Calculated properties

crystal	space group	functional	result
NiPbCl6 (nickel lead chloride)	R-3, no. 148	r2SCAN	elastic constant C13 22.21 GPa; elastic constant C33 53.44 GPa; elastic constant C44 17.40 GPa; ν_VRH 0.317; polycrystalline longitudinal elastic wave velocity v_l 3.293 km s⁻¹; v_t (polycrystal) 1.704 km s⁻¹
LiSr2AuO4 (lithium strontium gold oxide)	P4/mmm, no. 123	vdW-DF2	elastic constant C13 27.64 GPa; elastic constant C33 150.5 GPa; elastic constant C44 31.25 GPa; ν_VRH 0.304; polycrystalline longitudinal elastic wave velocity v_l 4.702 km s⁻¹; v_t (polycrystal) 2.497 km s⁻¹
V-Fe-Pt compound V2FePt9	P4/mmm, no. 123	r2SCAN	elastic constant C13 202.8 GPa; elastic constant C33 355.1 GPa; elastic constant C44 129.9 GPa; largest single-site spin moment (m_max) 3.627 μB; ν_VRH 0.315; polycrystalline longitudinal elastic wave velocity v_l 4.692 km s⁻¹
wurtsalt ZnZrN2	-	r2SCAN	elastic constant C13 94.02 GPa; elastic constant C33 362.3 GPa; elastic constant C44 55.60 GPa; ν_VRH 0.300; polycrystalline longitudinal elastic wave velocity v_l 7.069 km s⁻¹; v_t (polycrystal) 3.776 km s⁻¹
LiAgIn2Se4 (lithium silver indium selenide)	I-4, no. 82	PBEsol	elastic constant C13 36.35 GPa; elastic constant C33 53.40 GPa; elastic constant C44 19.70 GPa; ν_VRH 0.351; polycrystalline longitudinal elastic wave velocity v_l 3.392 km s⁻¹; v_t (polycrystal) 1.625 km s⁻¹
Mg-Ti-Ga compound MgTiGa2	P4/mmm, no. 123	r2SCAN	elastic constant C13 58.47 GPa; elastic constant C33 181.9 GPa; elastic constant C44 68.20 GPa; ν_VRH 0.208; polycrystalline longitudinal elastic wave velocity v_l 5.820 km s⁻¹; v_t (polycrystal) 3.532 km s⁻¹
Ta-Cr-Zn compound Ta2CrZn	P4/mmm, no. 123	HSE06	elastic constant C13 142.7 GPa; elastic constant C33 260.1 GPa; elastic constant C44 87.80 GPa; ν_VRH 0.300; polycrystalline longitudinal elastic wave velocity v_l 4.942 km s⁻¹; v_t (polycrystal) 2.641 km s⁻¹
La3Au3Bi2AsH3	R3, no. 146	r2SCAN	elastic constant C13 43.65 GPa; elastic constant C33 94.21 GPa; elastic constant C44 40.99 GPa; ν_VRH 0.283; polycrystalline longitudinal elastic wave velocity v_l 3.468 km s⁻¹; v_t (polycrystal) 1.909 km s⁻¹